Simulation summary

| Crystal | Space group | System | Theory | Remark | Result |
|---|---|---|---|---|---|
| α-cristobalite SiO<sub>2</sub>(101) slab with single (Q3) silanols at a coverage of 4.9 nm⁻² | - | Mo atom (in C6H16MoN3; bonded to 3 N, and to O of the surface) of the adsorbed product of the step O-Mo(NtBu)2(NMe2)* → O-Mo(NtBu)(NMe2)(NH)* + Me2C=CH2 (earlier: Mo(NtBu)2(NMe2)2 binds at O-H and loses NMe2 as HNMe2), adsorption density 0.61 nm⁻² | r2SCAN ΔSCF on r2SCAN+rVV10 geometries | its lab check passed, but had no case like this; its calibration, in a metal, may not carry over; the product may have lower forms; less sure for a transition metal in a compound | Mo 3d5/2 BE (vs. E<sub>vac</sub> of the adsorbate-free surface, one-point calibration to experiment) 236.56 eV |
| h-BN-like GaN with 16.7% Sc substitution on the cation sublattice, layers constrained to be planar | - | epitaxial constraint: wurtzite-phase (0001), biaxial strain -1%, single quasirandom configuration, Ga<sub>40</sub>Sc<sub>8</sub>N<sub>48</sub> | LDA | not checked against measurements | energy referenced to the wurtzite film 504.1 meV per formula unit |
| amorphous In-Zn oxide (In:Zn = 1:3) | - | Zn atom (bonded to 4 O; 2.91 Å from the defect) at interstitial H (charge -1; as a hydroxyl; nearest metals Zn at 2.6 Å, In at 2.7 Å, In at 2.8 Å, Zn at 2.9 Å and Zn at 2.9 Å) | r²SCAN | such values missed their lab check; a learned potential made the glass; it may ionize in a larger cell; metals trap two of the electrons, and in HSE06 such forms are almost never as stable as charge +1 | ⁶⁷Zn NMR quadrupolar coupling parameter C_Q -17.9 MHz; η<sub>Q</sub> 0.70 |
| clean Ru(0001) | - | bis(ethylcyclopentadienyl)ruthenium adsorbed on a full inhibitor layer of trimethoxy(propyl)silane (bound by Si(nPr)(OMe)3 → SiC6H15O3* + ½ H2; 1.9 per nm²), 1.57 nm² surface unit cell, gas-phase pressure of 10 Pa | transition-state theory on rev-vdW-DF2//r2SCAN+rVV10 | not checked against measurements; with estimated vibrations | common logarithm of the fraction of sites occupied by the intact molecule at equilibrium at 250 °C, disregarding reactions -7.9 |
| β-silicon nitride | P6<sub>3</sub>/m | N-site S, site: N 2c (3-fold axis), charge state: +1, 1E20 defects/cc, w/o free-carrier scattering | PBEsol (partly with r2SCAN force constants) + T-matrix and Boltzmann transport | the same calculation in r2SCAN missed its lab check on dopants that give free carriers; the defect's scattering is probably a little low; this method makes the pure crystal's conductivity far too high | lattice thermal conductivity perpendicular to the c axis at room temperature 74.3 W m-1 K-1; κ<sub>L</sub> ∥ c at room temperature 151 W m-1 K-1 |
| rhodium (111) surface with adsorbed CH<sub>3</sub>O | - | 1.01 nm² of surface per periodic cell | rev-vdW-DF2 | - | integral formation energy per adsorbate at 1.0 nm⁻² coverage, vs. CH<sub>4</sub>(g), H<sub>2</sub>O(g) and H<sub>2</sub>(g) 0.84 eV; integral formation energy per adsorbate at 3.0 nm⁻² coverage, vs. CH<sub>4</sub>(g), H<sub>2</sub>O(g) and H<sub>2</sub>(g) 0.88 eV; integral formation energy per adsorbate at 4.0 nm⁻² coverage, vs. CH<sub>4</sub>(g), H<sub>2</sub>O(g) and H<sub>2</sub>(g) 0.89 eV; integral formation energy per adsorbate at 5.0 nm⁻² coverage, vs. CH<sub>4</sub>(g), H<sub>2</sub>O(g) and H<sub>2</sub>(g) 0.97 eV; integral formation energy per adsorbate at 6.0 nm⁻² coverage, vs. CH<sub>4</sub>(g), H<sub>2</sub>O(g) and H<sub>2</sub>(g) 1.01 eV; integral formation energy per adsorbate at 7.0 nm⁻² coverage, vs. CH<sub>4</sub>(g), H<sub>2</sub>O(g) and H<sub>2</sub>(g) 1.03 eV |
| Si2ON2 | Cmc21 | Hf on Si's site | HSE06 | this charge state isn't settled | minimum Hf–O interatomic distance in charge state 0 1.91 Å; magnitude of the Hf displacement from its lattice site for defect charge 0 0.21 Å; minimum Hf–O interatomic distance in charge state -2 2.03 Å; magnitude of the Hf displacement from its lattice site for defect charge -2 0.48 Å |
| the gas-phase reaction BCl2(OMe) → BCl(OMe) + Cl | - | - | a collision-limit estimate on r2SCAN-D4//PBE0-D3(BJ) | not checked against measurements | common logarithm of an upper bound on the high-pressure-limit rate constant in s⁻¹ at 200 °C -36.8; common logarithm of an upper bound on the high-pressure-limit rate constant in s⁻¹ at 300 °C -27.4; common logarithm of an upper bound on the high-pressure-limit rate constant in s⁻¹ at 400 °C -20.8 |
| c-boron nitride | - | N-site C, charge +1, atom: C with 4 B at 1.55 to 1.85 Å, part of the defect | r²SCAN | - | C Bader charge q (ground state) -1.90 e |
| gas-phase dissociative electron attachment e⁻ + Ru(chd)(CO) → Ru(chd)⁻ + CO | - | chd: 1,3-cyclohexadiene | B2GP-PLYP-D3(BJ)//ωB97X-D3(BJ) | not checked against measurements | thermodynamic energy threshold E<sub>thr</sub> at 0 K 2.14 eV |
| low-density amorphous InGaZnO<sub>4</sub> (4.75 g/cm³) | - | O atom (bonded to 2 In and 1 Ga; 2.82 Å from the defect) at an O vacancy (charge 0; the missing O was bonded to 2 Ga and 1 Zn; nearest metals Zn at 1.3 Å, Ga at 1.6 Å, Ga at 1.7 Å, Ga at 3.5 Å and In at 3.8 Å) | HSE06 on r2SCAN geometries | such values missed their lab check; a learned potential made the glass; the sign means little, as η is near 1 | nuclear quadrupole coupling constant C_Q of ¹⁷O 4.82 MHz |
| initially clean NiSi(010) (Pnma setting, b the shortest axis) after adsorption of 0.9 I/nm² | - | simulation cell with a 1.13 nm² cross-section parallel to the surface | r2SCAN+rVV10 | from a provisional projection; the starting surface has a lower form | ⟨ICOHP⟩ before modification (intact back bonds to Ni and Si, surface Si receiving 1 added I) -2.53 eV; ⟨ICOHP⟩ after modification (intact back bonds to Ni and Si, surface Si with 1 added I) -2.33 eV |
| polar orthorhombic (Pca21) HfO<sub>2</sub> with Lu on 12.5% of the cation sites and Ta on 12.5% of the cation sites | - | fully relaxed (zero stress), one Hf<sub>24</sub>Lu<sub>4</sub>Ta<sub>4</sub>O<sub>64</sub> SQS realization, single ferroelectric domain, Voigt axes 1 ∥ long lattice vector and 3 ∥ P counted from fluorite | LDA | not checked against measurements | d<sub>33</sub> -2.6 pm/V; d<sub>31</sub> -1.8 pm/V; d<sub>32</sub> -1.7 pm/V; d<sub>15</sub> -1.8 pm/V; d<sub>24</sub> 8.0 pm/V; d33,f (clamped film, along c) -3.81 pm/V |
| SiHCl<sub>2</sub>_ads → SiHCl_ads + Cl_ads on silicon-terminated TaSi<sub>2</sub>(10-12) | - | - | RPBE//rev-vdW-DF2 | not checked against measurements | Δ<sub>r</sub>E for separately adsorbed species -0.41 eV |
| amorphous Ga-Zn oxide (Ga:Zn = 1:2) | - | O atom (neighbours Ga at 1.85 Å (which has 3 O), Ga at 1.85 Å (4 O), Zn at 2.02 Å (4 O); 5.17 Å from the defect) at an O vacancy holding one H (charge 0; as H on metal; the missing O was bonded to 2 Ga and 2 Zn; nearest metals Ga at 1.8 Å, Zn at 2.6 Å, Zn at 2.8 Å, Zn at 3.3 Å and Ga at 3.4 Å) | LAK on r2SCAN geometries | not checked against measurements; a learned potential made the glass; this form is never the stable one in HSE06 | ¹⁷O a<sub>iso</sub> -35.2 MHz; smallest-magnitude ¹⁷O A-tensor principal component -23.5 MHz; ¹⁷O hyperfine tensor eigenvalue of second-largest magnitude -24.0 MHz; largest-magnitude principal value of the ¹⁷O hyperfine tensor -58.1 MHz |
| cubic cadmium sulfide | F-43m | Cd-site Mo | DD-RSH-CAM | - | minimum Mo–S interatomic distance in charge state +2 2.30 Å; magnitude of the Mo displacement from its lattice site for defect charge +2 0.04 Å; minimum Mo–S interatomic distance in charge state +1 2.39 Å; magnitude of the Mo displacement from its lattice site for defect charge +1 0.09 Å; minimum Mo–S interatomic distance in charge state 0 2.47 Å; magnitude of the Mo displacement from its lattice site for defect charge 0 0.04 Å |